Calculated properties

Crystal, Symmetry, System, Method, Remark, Result
ordered W₀.₅Mo₀.₅SSe, P6̄m2, (0001) in-plane biaxial strain of -1%, PET-OMAD-S+D3(BJ) (machine-learned potential), -, E(ε) − E(0) 3.060 meV per atom; average of the two in-plane principal stresses (tension taken as positive) -2.860 GPa
fluorite-type CoSi₂, Fm3̄m, (001) in-plane biaxial strain of +2%, PET-OMat-S (machine-learned potential), -, E(ε) − E(0) 7.110 meV per atom; average of the two in-plane principal stresses (tension taken as positive) 4.057 GPa
ordered Ba₁.₅Sr₀.₅ZrO₄, Amm2, under uniaxial strain of +1.5% in the [001] direction, rigid-ion Morse (force field), -, E(ε) − E(0) 1.991 meV per atom; stress along the uniaxial loading direction (positive for tension) 2.488 GPa
ordered NiGe₀.₅Si₀.₅, Pmm2, under uniaxial strain of +1.6% in the [001] direction, MACE-MPA-0 (machine-learned potential), -, E(ε) − E(0) 2.763 meV per atom; stress along the uniaxial loading direction (positive for tension) 4.346 GPa
ordered CoSi₀.₂₅Ge₀.₇₅, R3, (0001) in-plane biaxial strain of +3%, PET-OMat-S (machine-learned potential), -, E(ε) − E(0) 20.29 meV per atom; average of the two in-plane principal stresses (tension taken as positive) 8.556 GPa
ordered Ga₀.₇₅Al₀.₂₅N, P3m1, (101̄0) in-plane biaxial strain of -2.4%, GFN1-xTB (tight binding), -, E(ε) − E(0) 9.431 meV per atom; average of the two in-plane principal stresses (tension taken as positive) -5.026 GPa
ReMoO₆, P4/mmm, (001) in-plane biaxial strain of +2%, GGA-PBEsol, doubtful, E(ε) − E(0) 20.24 meV per atom
ZnSiO3, C2/m, "+3% uniaxial strain along [010], other dimensions held", GGA-PBE, -, E(ε) − E(0) 8.010 meV per atom; stress along the uniaxial loading direction (positive for tension) 8.838 GPa
ordered Tl₂CTe₀.₅Se₀.₂₅S₀.₂₅, R3m, (112̄0) in-plane biaxial strain of -1%, r²SCAN, -, E(ε) − E(0) 1.098 meV per atom; average of the two in-plane principal stresses (tension taken as positive) -0.812 GPa
Pb2HfSnO6, P4/m, -1.5% biaxial strain in the (001) plane, SevenNet-0 (machine-learned potential), -, E(ε) − E(0) 5.149 meV per atom; average of the two in-plane principal stresses (tension taken as positive) -3.925 GPa
InAlAsSb, P3m1, -1% uniaxial strain along [11-20], MACE-MPA-0 (machine-learned potential), -, E(ε) − E(0) 0.470 meV per atom; stress along the uniaxial loading direction (positive for tension) -0.512 GPa
ordered In₀.₅Ga₀.₅As₀.₅Sb₀.₅, R3m, +2% axial strain along [0001] at fixed cross-section, PET-OMat-S (machine-learned potential), -, E(ε) − E(0) 3.345 meV per atom; stress along the uniaxial loading direction (positive for tension) 1.733 GPa
Ba₃Sn₂, P4₃2₁2, under uniaxial strain of -0.5% in the [001] direction, r²SCAN, -, E(ε) − E(0) 0.189 meV per atom; stress along the uniaxial loading direction (positive for tension) -0.235 GPa
LaH₃, Fm3̄m, under uniaxial strain of +1% in the [110] direction, GGA-PBE, -, E(ε) − E(0) 0.172 meV per atom; stress along the uniaxial loading direction (positive for tension) 0.572 GPa
zinc-blende SnC, -, under uniaxial strain of -1.6% in the [110] direction, BLYP, -, E(ε) − E(0) 2.743 meV per atom; stress along the uniaxial loading direction (positive for tension) -3.193 GPa
ordered Zr₀.₅Hf₀.₅O₂, P2₁/c, -2.25% axial strain along [001] at fixed cross-section, MACE-MPA-0+D3(BJ) (machine-learned potential), -, E(ε) − E(0) 6.445 meV per atom; stress along the uniaxial loading direction (positive for tension) -7.147 GPa